Simulation summary

compound & space group & case & functional & remark & result & measured \\
\hline
BaSr2O3 & P-3m1 & - & r2SCAN-L & - & electron effective mass 0.56 m_e & - \\
Ba$_{3}$SiO & Imma & - & PBEsol & - & mean atomic volume 29.5 Å3/atom & - \\
Cd$_{5}$OSe$_{4}$ & I-4m2 & on the lattice of Cd5OS4 & HSE06 & - & calculated E$_{g}$ 1.45 eV & - \\
Ga$_{5}$In$_{2}$P$_{7}$ & R3m & - & MACE-MPA-0+D3(BJ) (machine-learned potential) & without LO-TO splitting & highest-frequency Γ mode without LO–TO splitting 374 cm^-1 & - \\
Ga$_{4}$InAlP$_{2}$Sb$_{4}$ & Cm & - & HSE06 & - & density of states within about 0.4 eV of the Fermi energy 0.040 states/eV per atom; formation energy referenced to the P3m1 phases of InGa$_{2}$PSb$_{2}$ and AlGa$_{2}$PSb$_{2}$ 0.464 meV atom⁻¹ & - \\
PbSiO4 & Cmmm & - & GW (G0W0@HSE06) & - & calculated E$_{g}$ 1.85 eV & - \\
SnCo$_{2}$Mn & P4/mmm & - & PBEsol & - & density of states within about 0.4 eV of the Fermi energy 0.559 states/eV per atom; spin polarisation near the Fermi level 30.12 %; maximum local spin moment 3.172 Bohr magnetons & SnCo2Mn (L2_1, Fm-3m): ordered moment 3.6 μB (for Mn) \\
GaInCa$_{6}$O$_{2}$ & Fm-3m & - & HSE12s & doubtful: the cell and its end members may not have kept one structure & formation energy referenced to the Pm-3m phases of Ca$_{3}$InO and Ca$_{3}$GaO 2.359 meV atom⁻¹ & - \\